DFT results

* Au2SiTe3 (Cc, No. 9): r2SCAN+rVV10 electron mass (at 10° from [101]) 0.33 m_e, electron mass (at 10° from [10−1]) 0.83 m_e, electron mass (along b) 1.4 m_e
* Cs2SiTeS2 (C2/m, No. 12): r2SCAN+rVV10 electron mass (at 13° from the normal to the bc plane) 0.86 m_e, electron mass (at 13° from c) 4.1 m_e, electron mass (along b) 4.2 m_e
* SrCrOsO6 (P312, No. 149): DFT (r2SCAN) electron mass (in the ab plane) 0.78 m_e
* CsHgNiCl6 (C2): r2SCAN+U+rVV10 electron mass (along b) 9.5 m_e, electron mass (along a) 19 m_e
* FrGa3Cl8 (C2/m, No. 12): r2SCAN+rVV10 electron mass (along b) 1.2 m_e, electron mass (at 19° from the normal to the bc plane) 1.7 m_e, electron mass (at 19° from c) 8.9 m_e
* Ba2CuZnMn2F14 (C2/c): r2SCAN+U electron mass (at 15° from the normal to the ab plane) 9.4 m_e, electron mass (along b) 18 m_e
* KAlSiS4 (I-4): r2SCAN+rVV10 electron mass (in the ab plane) 1.9 m_e, electron mass (along c) 3.3 m_e
* Ba3ScGa2O8 (C2/m): DFT (r2SCAN) electron mass (at 20° from the normal to the bc plane) 1.6 m_e, electron mass (along b) 5.1 m_e, electron mass (at 20° from c) 10 m_e
* Rb3DyCl6 (P21/c, No. 14): r2SCAN+rVV10 electron mass (along b) 1.9 m_e, electron mass (at 4° from c) 2.8 m_e, electron mass (at 4° from the normal to the bc plane) 4.2 m_e
* Tl2ScGaCl6 (R-3, No. 148): r2SCAN+rVV10 electron mass (in the ab plane) 1.4 m_e, electron mass (along c) 0.95 m_e
* C6H4Cl3CsN2O3 (P21/m, No. 11): r2SCAN+rVV10 electron mass (at 16° from [101]) 3.0 m_e, electron mass (at 12° from [10−1]) 8.4 m_e, electron mass (along b) 9.3 m_e
* Cu2SnTe2 (C2/c, No. 15): r2SCAN+rVV10 electron mass (at 12° from the normal to the bc plane) 0.092 m_e, electron mass (at 12° from c) 0.61 m_e, electron mass (along b) 0.63 m_e
* Fr2MnI5 (I4mm, No. 107): r2SCAN+U+rVV10 electron mass (in the ab plane) 1.3 m_e, electron mass (along c) 16 m_e
* RbPb3Br7 (C2/m): r2SCAN+rVV10 electron mass (at 6° from [101]) 0.26 m_e, electron mass (along b) 0.37 m_e, electron mass (at 21° from [10−1]) 2.5 m_e
* C54 RuAl2: DFT (r2SCAN) electron mass (along c) 0.91 m_e, electron mass (along b) 1.5 m_e, electron mass (along a) 2.1 m_e
* Ca2MgSb2 (Cmc21, No. 36): r2SCAN+rVV10 electron mass (along a) 0.14 m_e, electron mass (along c) 0.81 m_e, electron mass (along b) 0.89 m_e
* CsAgB2Cl8 (P-3, No. 147): r2SCAN+rVV10 electron mass (in the ab plane) 1.2 m_e, electron mass (along c) 0.94 m_e
* Rb2SrI3Br (Immm, No. 71): r2SCAN+rVV10 electron mass (along a) 0.36 m_e, electron mass (along b) 0.37 m_e, electron mass (along c) 0.39 m_e
* LiCuZrS3 (P21/m, No. 11): DFT (r2SCAN) electron mass (at 14° from a) 0.44 m_e, electron mass (along b) 0.46 m_e, electron mass (at 14° from the normal to the ab plane) 1.5 m_e
* Bi3Mg2Sb3O14 (R-3m, No. 166): DFT (r2SCAN) electron mass (in the ab plane) 0.82 m_e, electron mass (along c) 1.6 m_e
* TlAuBr2 (C2/m, No. 12): r2SCAN+rVV10 electron mass (at 6° from the normal to the bc plane) 0.28 m_e, electron mass (along b) 1.0 m_e, electron mass (at 6° from c) 2.2 m_e
* beta-HfNBr (R-3m, No. 166): r2SCAN+rVV10 electron mass (in the ab plane) 0.60 m_e, electron mass (along c) 30 m_e
* TlLaIn2Cl6 (R3): r2SCAN+rVV10 electron mass (in the ab plane) 2.1 m_e, electron mass (along c) 1.7 m_e
* AuI7 (P-1, No. 2): r2SCAN+rVV10 electron mass (at 21° from [1−10]) 0.51 m_e, electron mass (at 17° from c) 2.1 m_e, electron mass (at 11° from [110]) 9.4 m_e
* C6H17Cl2N3O5Pt (P-1, No. 2): r2SCAN+rVV10 electron mass (at 13° from a) 12 m_e, electron mass (at 10° from the normal to the ac plane) 28 m_e
* NaBaB9O15 (R3c, No. 161): DFT (r2SCAN) electron mass (in the ab plane) 0.65 m_e, electron mass (along c) 0.63 m_e
* H3B3O6 (Pnma, No. 62): r2SCAN+rVV10 electron mass (along b) 0.49 m_e, electron mass (along c) 0.63 m_e, electron mass (along a) 0.64 m_e
* PbO (Fmm2, No. 42): r2SCAN+rVV10 electron mass (along a) 0.37 m_e, electron mass (along c) 0.38 m_e, electron mass (along b) 1.1 m_e
* Mg2NbN3 (Cmc21, No. 36): DFT (r2SCAN) electron mass (along c) 0.44 m_e, electron mass (along b) 2.6 m_e, electron mass (along a) 2.6 m_e
* BaBiTe2F (P4/nmm, No. 129): r2SCAN+rVV10 electron mass (in the ab plane) 0.14 m_e, electron mass (along c) 30 m_e
* K2Be(SO4)2·2H2O (P21/c, No. 14): DFT (r2SCAN) electron mass (at 25° from the normal to the ab plane) 0.55 m_e, electron mass (across that direction) 0.58 m_e
* C8H6O5Zn (C2/c, No. 15): r2SCAN+rVV10 electron mass (at 6° from a) 9.1 m_e, electron mass (along b) 12 m_e, electron mass (at 6° from the normal to the ab plane) 16 m_e